DFT results

[RPBE ΔSCF on r2SCAN+rVV10 geometries] bare (010) surface of NiSi (space group Pnma, b < a and b < c), Si atom (bonded to C and 3 Cl, and to Si of the surface) of intact adsorbed SiMeCl3, adsorbate coverage of 0.89 per nm² (remark: its lab check passed, but had no case like this; the thin slab distorts; the surface is metastable, as it has a lower form; at best metastable, as a reacted form is lower): Fermi-referenced Si 2p3/2 XPS binding energy calibrated to a single measured peak = 101.32 eV, E_B(Si 2p3/2) − E_B(substrate Si 2p3/2) = 1.64 eV
[r2SCAN+rVV10] 1L-MoS2 on polar 1L-CuInP2Se6, MoS2 (2×2) on the copper side of the polar monolayer (1×1), the latter strained to match and polarized toward the interface (remark: not checked against measurements): ΔE_C (MoS2 − polar layer) = -0.321 eV, conduction-band minimum (CBM) energy of MoS2, with the vacuum level below the polar layer set to zero = -4.671 eV
[r2SCAN meta-GGA] amorphous Ga-Zn-O with Ga:Zn = 5:1, Zn atom (bonded to 5 O; to 4 O without the defect; 3.38 Å from the defect) at interstitial H (charge +1; as a hydroxyl; nearest metals Ga at 2.3 Å, Ga at 2.4 Å, Ga at 2.5 Å, Ga at 2.5 Å and Ga at 3.1 Å) (remark: such values missed their lab check; a learned potential made the glass; the sign means little, as η is near 1): ⁶⁷Zn quadrupole coupling C_Q (eQV_zz/h) = -18.6 MHz, η (EFG) = 0.92
[DD-r2SCAN] cubic diamond (C), substitutional Al neighboring substitutional O, minimum-energy configuration at every charge state: trace of the relaxation volume tensor for q = -1, E_F at the VBM = 11.3 Å^3, relaxation volume in charge state -1 with the Fermi level at the conduction band minimum = 10.4 Å^3, minimum dE_f/dε over defect orientations for biaxial tensile strain in the (001) plane, q = -1, E_F at the VBM = -727 meV/%, maximum dE_f/dε over defect orientations for biaxial tensile strain in the (001) plane, q = -1, E_F at the VBM = -316 meV/%, minimum ∂E_form/∂ε over orientations, uniaxial tension along [110] with lateral relaxation, charge state -1, Fermi level at E_v = -469 meV/%, max ∂E_form/∂ε for [110] uniaxial stress, tension positive, maximum taken over orientations, charge state q = -1, ε_F = VBM = -89 meV/%
[r2SCAN meta-GGA] a-InGaZnO (In:Ga:Zn = 3:1:2), Zn atom (bonded to 4 O; 3.36 Å from the defect) at an O vacancy holding one H (charge +1; as H on metal; the missing O was bonded to 3 In; nearest metals In at 2.1 Å, In at 2.2 Å, In at 2.6 Å, Zn at 3.3 Å and Zn at 3.5 Å) (remark: not checked against measurements; a learned potential made the glass; without the cell's charged background, about 0.2 eV higher per unit of positive charge; with the core hole its sign may differ): Zn 1s binding energy shift in the initial-state approximation, relative to the Zn mean in the pristine film = 0.38 eV, initial-state contribution to the Zn 1s binding energy shift, referenced to the same atom with no defect present = 0.09 eV
[r2SCAN+rVV10] Sn-doped m-HfO2 (space group P21/c), 3.12 cat.% Sn, with uncompensated O vacancies at 3.12% of O sites, 0 GPa, Hf31SnO62 quasirandom supercell, single configuration: Z*(Sn), mean = 1.89 e, Z*(Hf), mean = 5.15 e, Z*(O), mean = -2.61 e
[r2SCAN meta-GGA] wurtzite GaN (P6_3mc), H at an interstitial site, charge +1, atom: N with 1 H at 1.01 Å and 3 Ga at 1.95 Å, 1.0 Å from the defect: ground-state Bader charge of N = -1.43 e, defect-induced change in the Bader charge on nitrogen = 0.18 e
[r2SCAN+rVV10] bare Ru(0001) slab, phenol adsorbed, slab cell with a surface area of 1.01 nm²: μ_cell(after adsorption) − μ_cell(before adsorption), positive for the positive end outward = 0.64 e Å, work function change upon adsorption = -1.18 eV, shift in the adsorption energy due to zero-point vibrations = -0.07 eV, harmonic ΔS of adsorption at 250 °C and 1 bar = -197 J/(mol K)
[HSE06-D3(BJ) on r2SCAN+rVV10 geometries] 1L-MoS2 on polar 1L-CuBiP2S6, cells: 2×2 on 1×1, strained to fit: polar layer, polar-layer dipole: from away (initial) to toward MoS2 (final) (remark: not checked against measurements; probably too large, from the D3 term): ΔE per unit area = -3.28 meV Å⁻²
[HSE06 ΔSCF] Al2O3 on Si(001) with an interfacial SiO2 layer, Si atom (bonded to 3 Si at 2.37 to 2.38 Å; 0.0 Å from the defect's centre; 0.3 Å into the Si from the Si/SiO2 interface at the channel's lower face) at a Si dangling bond (backed by three Si) (charge -1; 0.3 Å into the Si from the Si/SiO2 interface at the channel's lower face) in a stack (remark: atoms' shifts narrowly missed their lab check; one small model of the interface; the frozen core made Si's shifts 12% too large in test molecules): Si 2p XPS chemical shift from the mean binding energy inside the defect-free silicon = -1.53 eV
[RPBE//rev-vdW-DF2] Hacac* → acac* + H* on the Co(0001) surface, Hacac: acetylacetone (enol), acac: acetylacetonate: E_TS − E(gas-phase reactant) = 1.57 eV
[transition-state theory on rev-vdW-DF2//r2SCAN+rVV10] bare Mo(110) slab, MoO2Cl2 adsorbed on a full inhibitor layer of butyl(dimethylamino)dimethylsilane (bound by SiMe2(nBu)(NMe2) → SiC8H20N* + ½ H2; 2.0 per nm²), less one molecule per cell,, supercell area 1.54 nm², p_gas = 10 Pa (remark: not checked against measurements; with estimated vibrations): log10 θ_eq of the intact molecule at 400 °C, neglecting reactions = 0.0